{"compound": "In2TiF8", "space_group": "C2/m", "method": "r2SCAN+U+rVV10", "electron mass (along a) [m_e]": 0.60, "electron mass (normal to the ab plane) [m_e]": 1.1, "electron mass (along b) [m_e]": 1.2}
{"compound": "AlZn4Ag6", "space_group": "Cmcm, orthorhombic", "method": "r2SCAN", "permittivity at 633 nm (ε1)": -25, "permittivity at 633 nm (ε2)": 17}